Simulation summary

a free-standing (001) film of 3 cation layers cut from polar orthorhombic (Pca21) Hf0.5Zr0.5O2, polar axis c, Hf and Zr in alternate planes, with 2 H2O taken up on each face and 1 × (H⁺ taken off on the positive face and H⁺ added on the negative face) per 26 Å² cell | one-shot HSE06 on r²SCAN+rVV10 orbitals and geometries (remark: not checked against measurements) | E$_{surf}$ (mean of both faces, relative to the crystal and free H2O at 0 K): -0.10 J m-2 | relative energy (references: bulk monoclinic P21/c and free H$_{2}$O, 0 K): 12.2 meV per cation | ΔE$_{bulk}$ of the parent phase relative to the m-phase (P21/c): 66.7 meV per cation | ΔE per cell for H$_{2}$O uptake by the bare film (ΔE < 0 is favorable): -7.453 eV
perovskite-type CaTiO$_{3}$, (111) epilayer, 0% equibiaxial strain, Pnma | DD-PBE0 on r²SCAN+rVV10 geometries (remark: not checked against measurements; its symmetry isn't settled) | theoretical band gap: 3.83 eV
reaction CHFBrI(g) + e⁻ → CFBrI⁺(g) + H(g) + 2e⁻ | CCSD(T)//ωB97X-D3(BJ) | thermodynamic energy threshold E$_{thr}$ at 0 K: 11.87 eV
a-Si$_{3}$N$_{4}$ slab terminated by NH$_{2}$ (4.3 nm⁻²) and NH (4.3 nm⁻²), reaction Mo(CO)6 → Mo(CO)5* + CO at a full inhibitor layer of HCOOH (bound by HCOOH + NH2* → CHO2* + NH3; 4.3 per nm²), surface cell area 1.16 nm² | r²SCAN+rVV10 (remark: an unconfirmed saddle; one patch of a glass that a learned potential made; the slab has a lower form) | reacting Mo-N distance at the transition state: 2.95 Å | reacting Mo-C distance at the transition state: 2.87 Å
aqueous-phase scission of the yttrium–oxygen bond in Y(OH)$_{2}$(H$_{2}$O)-OY(OH)$_{2}$(H$_{2}$O) (a molecular model for Y$_{2}$O$_{3}$) by H$_{2}$O$_{2}$ (whose oxygen–oxygen bond stays intact), 3 additional explicit water molecules, 1 M etchant, pathway in which the metal first binds the incoming group | B3LYP-D4/C-PCM (remark: this method missed its lab check; the metal has fewer neighbors than in many solids, so may react far more easily than its film; the metal may hold too few waters; ωB97M-V's barriers on metals are below measured ones; forms with a further bridge, which can be much lower, were left out) | free energy rise between the two structures that determine the ωB97M-V barrier (25 °C): 41.5 kJ/mol
the reaction Mo(CO)3* → Mo(CO)2* + CO* on Mo(321) | rev-vdW-DF2 | molybdenum-carbon distance in the activated complex (bond being broken): 3.01 Å | imaginary frequency of the transition state (magnitude, rigid slab): 48 cm-1 | q$_{ads}$(TS), net Bader charge: -3.06 e | zero-point energy correction to the forward activation energy: -0.01 eV
detachment of the hexafluoroacetylacetonato ligand from Ru(hfac)(CO)$_{2}$ to form Ru(CO)$_{2}$ on Ru(0001) (reactant and both products adsorbed), hfac: hexafluoroacetylacetonate | r²SCAN+rVV10//rev-vdW-DF2 (remark: the same calculation in rev-vdW-DF2 missed its lab check; the saddle has no imaginary mode on a rigid slab; the barrier may be too low, as DFT didn't follow the whole path) | E$_{a}$ from the adsorbed reactant: 0.66 eV
beta-Ga$_{2}$O$_{3}$ in C2/m, no. 12, substitutional Bi impurity at the Ga site, charge +2, on the Ga site with 6 O at 1.94 to 2.07 Å, atom: O with 3 Ga at 1.92 to 2.16 Å and 1 Bi at 2.14 Å, 2.1 Å from the defect | r²SCAN | ground-state q$_{Bader}$(O): -1.23 e | shift in the QTAIM atomic charge of O from its value in the defect-free crystal: 0.08 e
detachment of CH$_{3}$C(O)CHC(CH$_{2}$)O from the Co adatom of Co(CH$_{3}$C(O)CHC(CH$_{2}$)O)* on Co(0001), with CH$_{3}$C(O)CHC(CH$_{2}$)O remaining on the surface | rev-vdW-DF2 | cobalt-oxygen distance in the activated complex (bond being broken): 2.65 Å | imaginary frequency of the transition state (magnitude, rigid slab): 39 cm-1 | q$_{ads}$(TS), net Bader charge: -1.25 e | zero-point energy correction to the forward activation energy: 0.02 eV
net ALD reaction RuCl₂(CO)₃(g) + 4 Al(CH₃)₃(g) → RuAl₂(s) + 8 CH₃(g) + 3 CO(g) + 2 Al(CH₃)₂Cl(g) | CCSD(T) with measured sublimation enthalpies and rev-vdW-DF2's formation energy of the solid | enthalpy of reaction at 298 K: 9.96 eV
the gas-phase reaction SiMe3(iPr) → SiHMe3 + propene | ωB97M-V//PBE0-D3(BJ) (remark: not checked against measurements) | enthalpy of activation at 298 K (one step): 374.9 kJ/mol | one-step activation free energy at 298 K and 1 bar: 375 kJ/mol | one-step activation free energy at 500 K and 1 bar: 375 kJ/mol | one-step activation free energy at 700 K and 1 bar: 377 kJ/mol
amorphous MoO3 with 4.1 OH per nm² (a model of molybdenum's native oxide), aniline adsorbed, 1.46 nm² cell, gas at 10 Pa | transition-state theory on rev-vdW-DF2//r²SCAN+rVV10 (remark: not checked against measurements; an electron probably moves on adsorption; one patch of a glass that a learned potential made; the adsorbed molecule is an ion) | log10(θ) at adsorption-desorption equilibrium for the intact molecule, 250 °C, reactions ignored: -5.0
electron ionization of gaseous RuI(CO) with neutral loss of RuI to leave CO⁺ and 2 free electrons | ωB97M-V//ωB97X-D3(BJ) (remark: not checked against measurements; a ground state's spin is unsure) | thermodynamic energy threshold E$_{thr}$ at 0 K: 15.78 eV
2H-MoS$_{2}$, Ru at an interstitial site | HSE06 (remark: a lower state may be missing; less sure for a partly filled d or f shell; a charge may not be stable; this method missed its lab check) | (-/2-) double acceptor level above the valence band: 1.28 eV | (-/2-) double acceptor level below the conduction band: 0.17 eV
InGaZnO$_{4}$ (amorphous, quench rate = 3 K/ps), O atom (of a hydroxyl; neighbours Zn at 1.95 Å (which has 4 O), In at 2.17 Å (4 O); H at 0.984 Å; 0.98 Å from the defect) at interstitial H (charge -1; as a hydroxyl; nearest metals Ga at 2.5 Å, Zn at 2.5 Å, In at 2.6 Å, In at 2.6 Å and Zn at 3.3 Å) | r²SCAN (remark: such values missed their lab check; a learned potential made the glass; it may ionize in a larger cell; metals trap two of the electrons, and in HSE06 such forms are almost never as stable as charge +1) | ¹⁷O quadrupolar coupling constant C_Q: -4.40 MHz | η (EFG): 0.77
gaseous GeMe3(CH2tBu), name: trimethyl(neopentyl)germane | ωB97M-V without VV10//ωB97X-D3(BJ) (remark: not checked against measurements) | rotationally averaged electronic polarisability in the static limit: 19.5 Å³
reaction H$_{2}$* → 2 H* on Al-terminated RuAl(100) | optB88-vdW//rev-vdW-DF2 (remark: the same calculation in rev-vdW-DF2 missed its lab check) | E$_{a}$ from the adsorbed reactant: 0.91 eV | apparent activation energy relative to the gas-phase reactant: 0.86 eV
the reaction Ir(C2H4)(Cp)* → Ir(C2H4)* + (Cp)* on Ir(111) | r²SCAN+rVV10//rev-vdW-DF2 (remark: this method puts whole depositions too far uphill) | energy change of the surface reaction, each species adsorbed on its own: -0.41 eV
Ta_2 cluster on graphene, lowest-energy structure found, unreacted with the surface | rev-vdW-DF2 (remark: the same calculation in r2SCAN+rVV10 missed its lab check) | cluster binding energy per atom vs. separated adatoms on the surface (positive = bound): 1.76 eV | detachment energy of one atom to an isolated adatom: 3.51 eV | E$_{f}$/atom, referenced to the bulk metal: 4.84 eV | cluster binding energy per atom with respect to atoms in vacuum (> 0 if bound): 3.42 eV
gas-phase EI fragmentation pathway ZrF$_{3}$(OH) + e⁻ → ZrF$_{2}$(OH) + F⁺ + 2e⁻ | B2GP-PLYP-D3(BJ)//ωB97X-D3(BJ) (remark: not checked against measurements) | thermodynamic energy threshold E$_{thr}$ at 0 K: 24.07 eV
o-ZrO$_{2}$ (Pca2₁, polar), (001)-oriented film under -2% epitaxial (biaxial) strain, coherent switching by the shift-across (SA) path through Pbcm | r²SCAN+rVV10 (remark: this method missed its lab check; real films switch at far lower fields) | intrinsic coercive field for forward switching, from the steepest slope of the energy path: 13.7 MV/cm | intrinsic coercive field for backward switching, from the steepest slope of the energy path: 13.7 MV/cm
perovskite-phase SrTiO$_{3}$ with Hf occupying 1 of the Ti sites in 4 formula units, (001)-oriented film under -1% biaxial strain, space group P1, pseudocubic setting with a ≤ b | LDA (remark: not checked against measurements; functionals give different space groups; for one orientation of the dopants; the cell is polar, so this may be a frozen ferroelectric's response; omits the quantum motion that keeps real SrTiO3 non-polar; includes local shifts around the defects) | ionic contribution to the polarization based on formal charges: 8.4 μC/cm2
oxygen vacancy near the a-Al$_{2}$O$_{3}$/a-In$_{3}$GaZn$_{2}$O$_{8}$ interface, 1.3 Å into the amorphous In3GaZn2O8 from interface 1, total charge 0, reaction: the O vacancy + H2 → 2 H on its cations | r²SCAN (remark: one path at one site in one model; not checked against measurements) | ΔE‡ (forward): 0.61 eV | barrier height for the reverse reaction: 1.32 eV | reaction energy (negative = exothermic): -0.71 eV
the first transition state in the aqueous oxidation of the Si-Si bond of SiH-Si across the dimer of a nine-atom cage cut from Si(100) and capped with H (a cluster model of silicon) by HO2⁻, 3 further explicit waters, etchant at 1 mol/L, multistep oxidation; at this point: Si-O forms | B3LYP-D4/C-PCM | interatomic distance r(Si-Si) for the bond to the departing group: 2.375 Å | unsigned wavenumber of the imaginary mode: 84 cm-1
monoclinic (P21/c) HfO2 with Gd on 12.5% of the cation sites, Ti on 6.25% of the cation sites and compensating vacancies on 3.12% of the O sites, stress-free, one quasi-random Hf26Gd4Ti2O62 cell | r²SCAN (remark: not checked against measurements; the polar phase is strongly distorted) | ΔE relative to the polar Pca2_1 phase: -31.4 meV per formula unit
wurtzite AlN with Zn on 25% of the cation sites and Ti on 25% of the cation sites, stress-free, one quasi-random Al24Zn12Ti12N48 cell, uniform polarization reversal through the layered hexagonal structure | HSE06 on r²SCAN+rVV10 geometries | theoretical band gap (at the transition state): 1.58 eV
clean NiAl(110) surface, O atom (bonded to Mo, and to Al of the surface; one of 2 alike) of intact adsorbed MoO2Cl2, adsorbed at an areal density of 1.08/nm² | PBEsol ΔSCF on r²SCAN+rVV10 geometries (remark: not checked against measurements) | ΔBE(O 1s) vs. O bonded to Mo in MoO$_{2}$Cl$_{2}$(g) (adsorbate-free surface work function Φ added): -3.50 eV
amorphous SiO$_{2}$ with 4.1 OH/nm², reaction O-H* + Ru(EtCp)2 → O-Ru(EtCp)* + EtCpH (Ru(EtCp)2 = bis(ethylcyclopentadienyl)ruthenium) at a full inhibitor layer of trimethoxy(propyl)silane (bound by Si(nPr)(OMe)3 + H* → SiC5H13O2* + CH4O; 2.8 per nm²), less one molecule per cell,, in-plane cell area 1.45 nm², pressure of the gas 10 Pa | transition-state theory on r²SCAN+rVV10 (remark: not checked against measurements; one patch of a glass that a learned potential made; the slab has a lower form; with estimated vibrations) | decadic logarithm of the rate constant for release of the gaseous product from the surface in s⁻¹ at 250 °C: 5.2 | decadic logarithm of the reaction probability per incident molecule at 250 °C: -23.2
Cr at the coincidence interface of Cu(111) with β-Si3N4(0001), one solute atom per 0.50 nm², matched at 9:1 surface cells, rotated by 0°, Si3N4 strained by -0.3% and -0.3% | RPBE (remark: the same calculation in r2SCAN missed its lab check; an idealized interface, with no sites tried inside the Si3N4; the conductor would break within itself first; the fracture surfaces are metastable) | Rice-Wang change in work of separation per solute atom, solute on the Cu fracture surface (negative if embrittling): 0.71 eV
o-HfO$_{2}$ in Pca2$_{1}$, no. 29, vacancy-F pair ($\mathrm{V_{O}}$–$\mathrm{F_{O}}$), most stable geometry for each charge state | HSE06 (remark: the supercell may bias an open shell's anisotropy; not checked against measurements) | ε(+1/0) − E$_{VBM}$ at ΔV/V = -1.5% (hydrostatic): 5.099 eV | ε(+1/0) − E$_{VBM}$ at ΔV/V = +1.5% (hydrostatic): 5.070 eV | thermodynamic transition level ε(+1/0) relative to the valence band maximum under -2% biaxial strain in the (001) plane: 5.056 eV | thermodynamic transition level ε(+1/0) relative to the valence band maximum under +2% biaxial strain in the (001) plane: 5.096 eV | ε(+1/0) − E$_{VBM}$ under [100] uniaxial stress at -1% strain: 5.055 eV | ε(+1/0) − E$_{VBM}$ under [100] uniaxial stress at +1% strain: 5.106 eV
Bi at the coincidence boundary between Cu (111) and Ru (0001), interfacial solute density of one atom per 0.72 nm², 13:12 surface cells in coincidence at 16.1°, ruthenium layer strained by -2.7% and -2.7% | r²SCAN (remark: not checked against measurements; an idealized interface, with no sites tried inside the Ru; the conductor would break within itself first) | solute segregation energy from a bulk Cu substitutional site to the Ru fracture surface (negative = favourable): -3.37 eV
Si(111) with one F on each top Si atom, etch step (*Si)3Si• + COF2(g) → (*Si)3SiF + COF(g) (the dangling bond taking F from COF2), 1.15 nm² supercell | transition-state theory on rev-vdW-DF2//r²SCAN+rVV10 (remark: r2SCAN+rVV10 missed its lab check on barriers; semilocal DFT tends to lower or remove radicals' barriers) | log10 of the rate per vacant site in s⁻¹ for barrier crossing from the gas phase, 1 Torr and 25 °C: -9.5 | log10 of the rate per vacant site in s⁻¹ for barrier crossing from the gas phase, 1 Torr and 250 °C: -4.0 | log10 of the rate per vacant site in s⁻¹ for barrier crossing from the gas phase, 1 Torr and 600 °C: -0.9 | log10 of the kinetic constant in s⁻¹ for the adsorbed molecule passing over the barrier at 25 °C: -2.3 | log10 of the kinetic constant in s⁻¹ for the adsorbed molecule passing over the barrier at 250 °C: 4.3